DFT results

(11-20)-oriented CuCo surface in P-6m2, no. 187, 4.9 Å thick layer by RPBE → average DOS within approximately ±0.2 eV of the Fermi level 1.070 states/eV per atom, spin polarisation of the electronic states near the Fermi level -65.66 %, maximum site-projected spin moment 1.844 μB
(010)-oriented Al6Ni3CoRu2 surface in Cmmm, no. 65, 12.5 Å thick layer by r²SCAN+rVV10 → average DOS within approximately ±0.2 eV of the Fermi level 0.409 states/eV per atom
Fe2MnSi in Fm-3m, no. 225 by LDA → average DOS within approximately ±0.2 eV of the Fermi level 1.041 states/eV per atom, average band velocity magnitude at E_F 1.310 10⁵ m/s, spin polarisation of the electronic states near the Fermi level 95.78 %, maximum site-projected spin moment 2.338 μB
(100)-oriented V3B2 surface in P4/mbm, no. 127, 11.5 Å thick layer by PBE → average DOS within approximately ±0.2 eV of the Fermi level 0.636 states/eV per atom
Sn2CGe in P63mc, no. 186 by PBE → average DOS within approximately ±0.2 eV of the Fermi level 0.199 states/eV per atom
ZnSiTe3 in R3m, no. 160, two-dimensional crystal, number of layers: 1 by WC → average DOS within approximately ±0.2 eV of the Fermi level 0.394 states/eV per atom
(001)-oriented orthorhombic MnP surface in Pnma, no. 62, 11.7 Å thick layer by PBE → average DOS within approximately ±0.2 eV of the Fermi level 0.552 states/eV per atom, spin polarisation of the electronic states near the Fermi level -36.29 %, maximum site-projected spin moment 2.268 μB
(110)-oriented B2 AlCo surface, 8.0 Å thick layer by PBE → average DOS within approximately ±0.2 eV of the Fermi level 0.705 states/eV per atom
MoN in I4/mmm by PBEsol → average DOS within approximately ±0.2 eV of the Fermi level 0.498 states/eV per atom
Mn3Ge in Pm-3m, (111) surface, 4.1 Å film by PBEsol → average DOS within approximately ±0.2 eV of the Fermi level 1.007 states/eV per atom, spin polarisation of the electronic states near the Fermi level 30.00 %, maximum site-projected spin moment 0.864 μB
(001)-oriented SnCuAg surface in I4/mmm, no. 139, 6.6 Å thick layer by r2SCAN (remark: doubtful) → average DOS within approximately ±0.2 eV of the Fermi level 0.389 states/eV per atom
MoTiN2 in P-3m1, no. 164 by PBE → average DOS within approximately ±0.2 eV of the Fermi level 0.271 states/eV per atom, average band velocity magnitude at E_F 3.659 10⁵ m/s